With r2SCAN+D4, we obtain for the point defect Te_{I} (site 1 of 2) in 4H-CdI2 (substituted fraction x = 1/16) a largest local magnetic moment (spin contribution) of 0.343 Bohr magnetons. Calculations on a SnGe3(11-20) slab (R3m) (8.3 Å slab, dangling bonds saturated with H) with PBEsol yield a theoretical band gap of 0.73 eV. With PBEsol, we obtain for the point defect Al_{Si} in willemite-II Si3N4 (I-43d) (dopant: Al, 4.17%) a M_tot per cell of 1 Bohr magnetons and a largest local magnetic moment (spin contribution) of 0.050 Bohr magnetons. As measured, bulk TiSi (Pnma) has a band gap of 0 eV (metallic, no gap). Calculations on the (010) surface of TiSi (Cmmm) (12.4 Å film) with LDA (VWN) yield a theoretical band gap of 0.00 eV. With PBEsol, we obtain for the (110) surface of NiAgCu2 (P4mm) (3.8 Å film) a work function of 4.88 eV. With LDA, we obtain for the (11-20) surface of VBC (P-6m2) (5.5 Å film) a work function of 5.29 eV. With PW91, we obtain for a BaCaF4(11-20) slab (R-3m) (6.2 Å thick layer) a VBM depth below vacuum of 6.30 eV. Calculations on an isolated sheet of WTe2 (Pmn21) (1L) with rVV10 yield a N(E) within ~0.2 eV of EF of 0.176 states/eV per atom. With PBE, we obtain for CuPt-ordered GaAlAs2 (R3m) a volume of 23.7 Å³ per atom. With HSE06, we obtain for the neutral point defect V_{In} (site 2 of 5) in In5GaN6 (P3m1) (cell size N_atoms = 36) a M_tot per cell of 3 Bohr magnetons and a largest local magnetic moment (spin contribution) of 0.632 Bohr magnetons. With PBE, we obtain for a sheet of SnSeS an average in-plane Young's modulus of the sheet of 60.78 N/m. With PBE, we obtain for a HfZrCN(110) slab (P4/mmm) (9.2 Å thick layer) a mean nearest-neighbour (NN) spacing of 2.220 Å, a slab thickness between the outermost nuclei of 7.087 Å and a shortest interatomic distance of 2.121 Å.